Calculated properties

MgBi₂O₆ (No. 113) by r2SCAN meta-GGA => total energy with respect to the P42/mnm-ordered phase 107.5 meV/atom
PdTa2O6 (P-421m) by r2SCAN meta-GGA => total energy with respect to the P42/mnm-ordered phase 2.428 meV/atom